formula & symmetry & case & theory & remark & isotropic hyperfine coupling constant of ⁶⁷Zn [MHz] & Zn-67 anisotropic HFCC A$_{dip}$ (A∥ = A$_{iso}$ + 2A_dip) [MHz] \\
\hline
InGaZnO$_4$ (indium gallium zinc oxide) & P2/m & N–vacancy complex (N$_\text{O}$–V$_\text{O}$), Ga and Zn ordered in rows, charge 0, spin 1/2, on the O site with 2 Ga and 2 Zn at a mean 1.99 Å and the O site with 2 Ga and 2 Zn at a mean 2.03 Å, about C1 symmetry, nucleus: Zn with 4 O at 1.96 to 2.17 Å, 3.32 Å from the atom with the most spin & hybrid DFT (HSE06) & this charge is never the stable one; the isotropic part lacks core polarization & 87.6 & 4.45 \\
ZnO (zinc monoxide) & - & N atom occupying an O lattice site, charge +2, spin 1/2, about Cs symmetry, nucleus: Zn with 4 O at 1.97 to 1.99 Å, 5.01 Å from the atom with the most spin, mean of 2 alike & PBEsol on HSE06 geometries & this charge is never the stable one; the isotropic part lacks core polarization & 2.35 & 0.32 \\